AgIn2N (P4/mmm) was studied in DFT-PBEsol (remark: doubtful), where its mean Fermi velocity equals 4.083 10⁵ m/s.

SnZrGe2 (P-4m2) was studied in DFT-PBEsol, where its mean Fermi velocity equals 3.431 10⁵ m/s.

AlSn (P-6m2) (-4.5% uniaxial strain along [0001]) was studied in DFT-PBE (remark: doubtful), where its mean Fermi velocity equals 11.88 10⁵ m/s and its energy relative to the unstrained cell equals 17.73 meV/atom.

Ru2PtNi (P3m1) (-1% biaxial strain in the (0001) plane) was studied in optB88-vdW, where its mean Fermi velocity equals 3.118 10⁵ m/s, its energy relative to the unstrained cell equals 4.250 meV/atom and its mean in-plane stress, positive in tension equals -5.049 GPa.

In2NP (P-6m2) was studied in rev-vdW-DF2, where its mean Fermi velocity equals 2.265 10⁵ m/s.

trigonal BaSi2 was studied in PBE+D3 (remark: doubtful), where its mean Fermi velocity equals 5.810 10⁵ m/s.

Within DFT-PBE, HfTiN2 (P-6m2) (remark: doubtful) is found to have a mean Fermi velocity of 4.586 10⁵ m/s.

La2CdSi (Amm2) was studied in DFT-r2SCAN, where its mean Fermi velocity equals 2.071 10⁵ m/s.

Within DFT-PBE, PdIn (P-3m1) (remark: doubtful) is found to have a mean Fermi velocity of 5.720 10⁵ m/s.

InBi (Pmmn) (-2% biaxial strain in the (001) plane) was studied in DFT-PBEsol (remark: doubtful), where its mean Fermi velocity equals 10.24 10⁵ m/s and its energy relative to the unstrained cell equals 6.809 meV/atom.

face-centered cubic Cd was studied in vdW-DF-cx (remark: doubtful), where its mean Fermi velocity equals 14.80 10⁵ m/s and its energy relative to the hcp structure equals 4.55 meV/atom.

Within optB88-vdW, CoMo (Pm-3m) (remark: doubtful) is found to have a mean Fermi velocity of 3.040 10⁵ m/s.

Within PW91, B2 AuMg (remark: doubtful) is found to have a mean Fermi velocity of 13.09 10⁵ m/s.

Co3Fe (Pm-3m) (on the lattice of Pt3Fe) was studied in DFT-PBEsol, where its mean Fermi velocity equals 2.624 10⁵ m/s, its spin polarisation near the Fermi level equals -76.10 %, its shear modulus (Hill average) equals 28.16 GPa, its Young's modulus (Hill average) equals 65.87 GPa, its elastic constant C11 equals 55.87 GPa and its elastic constant C12 equals 21.89 GPa.

TiCoMoAl (F-43m) (on the lattice of TiWMoAl) was studied in revTPSS (remark: doubtful), where its mean Fermi velocity equals 2.645 10⁵ m/s.

ZrN (P6_3/mmc) (+1% uniaxial strain along [0001]) was studied in TPSS (remark: doubtful), where its mean Fermi velocity equals 4.647 10⁵ m/s.

L12 Ni3Fe (Pm-3m) (+3% biaxial strain in the (001) plane) was studied in LAK (remark: doubtful), where its mean Fermi velocity equals 3.915 10⁵ m/s.

Within r2SCAN+rVV10, CoPd (Pm-3m) (on the lattice of CoFe) (remark: doubtful) is found to have a mean Fermi velocity of 4.347 10⁵ m/s.

LaSn3 (Pm-3m) (on the lattice of LaPb3) was studied in DFT (LDA) (remark: doubtful), where its mean Fermi velocity equals 5.135 10⁵ m/s.

Within DFT-PBE, AgCuIn (R3m) is found to have a mean Fermi velocity of 10.81 10⁵ m/s.

Within DFT-PBE, AuBiO2 (P4mm) is found to have a mean Fermi velocity of 2.329 10⁵ m/s.

L12 YIn3 was studied in DFT-PBE (remark: doubtful), where its mean Fermi velocity equals 7.370 10⁵ m/s.

AuGa2 (P4/mmm) was studied in DFT-PBEsol (remark: doubtful), where its mean Fermi velocity equals 9.387 10⁵ m/s.

CoAg2 (Fm-3m) was studied in optB86b-vdW, where its mean Fermi velocity equals 1.760 10⁵ m/s, its spin polarisation near the Fermi level equals -81.29 % and its largest spin moment on one atom equals 1.694 μB.

cubic ReO3 (+2% uniaxial strain along [001], other dimensions held) was studied in DFT (LDA), where its mean Fermi velocity equals 8.919 10⁵ m/s, its energy relative to the unstrained cell equals 10.04 meV/atom and its uniaxial stress, positive in tension equals 12.58 GPa.

Al2Cu (P-3m1) (+2.4% biaxial strain in the (0001) plane) was studied in DFT (LDA) (remark: doubtful), where its mean Fermi velocity equals 9.822 10⁵ m/s.

TiS2 (P-3m1) (+2% biaxial strain in the (0001) plane) was studied in PBE+D3(BJ), where its mean Fermi velocity equals 2.903 10⁵ m/s, its energy relative to the unstrained cell equals 6.798 meV/atom and its mean in-plane stress, positive in tension equals 3.216 GPa.

L1₁-ordered PtCu was studied in DFT-PBE, where its mean Fermi velocity equals 7.351 10⁵ m/s and its energy relative to the Cmmm structure equals -69.89 meV/atom.

Within DFT-PBEsol, L12 YAl3 (Pm-3m) (remark: doubtful) is found to have a mean Fermi velocity of 7.771 10⁵ m/s.

ZrTiN2 (P-6m2) was studied in DFT (LDA) (remark: doubtful), where its mean Fermi velocity equals 4.406 10⁵ m/s.

Within DFT (LDA), B2 AlRh (Pm-3m) is found to have a mean Fermi velocity of 4.810 10⁵ m/s.

Within optB88-vdW, L12 TiPt3 is found to have a mean Fermi velocity of 2.768 10⁵ m/s.